Calculated properties

derived from HSE06, and from the study of a defect (r²SCAN, against HSE06's band edges) gives interstitial H in BaCa6O(PO4)4 in R-3m a formation energy of H⁺ at hydrogen's donor level of 1.75 eV. derived from HSE06, and from the study of a defect (r²SCAN, against HSE06's band edges) predicts that the point defect Hᵢ in gamma-O₇Si₂Y₂ has a formation energy of H⁺ at hydrogen's donor level of 2.19 eV. derived from HSE06, and from the study of a defect (r²SCAN, against HSE06's band edges) gives the point defect Hᵢ in trigonal BaMgO₂ in P3₁21, No. 152 a formation energy of H⁺ at hydrogen's donor level of 1.52 eV. derived from HSE06, and from the study of a defect (r²SCAN, against HSE06's band edges) gives the point defect Hᵢ in orthorhombic O₃SrZn₂ in Immm, No. 71 a formation energy of H⁺ at hydrogen's donor level of 1.64 eV.